First-principles data

Calculations on Rb$_3$UNp$_2$S$_6$ (C2/m) with r2SCAN+rVV10 yield an average volume per atom of 28.6 Å³/atom. With r2SCAN, we obtain for BaLa$_4$Mg$_5$ (P4/mmm) a ⟨V$_{Bader}$⟩(Ba) of 35.2 Å³, a ⟨V$_{Bader}$⟩(La) of 33.4 Å³ and a ⟨V$_{Bader}$⟩(Mg) of 33.0 Å³. Calculations on AgCu2ZrCl8 (P-1) with r2SCAN+rVV10 yield a separation of the two highest valence bands in the VBM spin channel of 0.00 eV. With r2SCAN+rVV10, we obtain for C$_{11}$H$_{13}$N$_5$O$_5$ (P1) a distance to the convex hull of 180 meV atom⁻¹, a cohesive energy of 4.89 eV atom⁻¹ and a density of 1.74 g/cm^3. With r2SCAN, we obtain for Sc$_2$CoGeSi (C2/m) a formation energy of -0.83 eV atom⁻¹. With r2SCAN+rVV10, we obtain for CsGdTe$_4$ (P4/nbm) a net magnetization of 0.00 μ_B/atom. With HSE06, we obtain for C$_{12}$H$_{18}$N$_2$O$_3$S (P-1) a calculated minimum direct band gap of 5.00 eV and a calculated band gap with SOC of 4.97 eV. With r2SCAN+rVV10 shifted to the HSE06 gap, we obtain for Ba6ZrS8 (Fm-3m) a direct-transition absorption onset at α = 10 × 10⁴ cm⁻¹ of 3.52 eV, a direct-transition absorption coefficient α(589 nm) of 0.00 per μm and an ideal solar cell efficiency η (thickness L = 0.5 μm, direct absorption) of 2.5 %.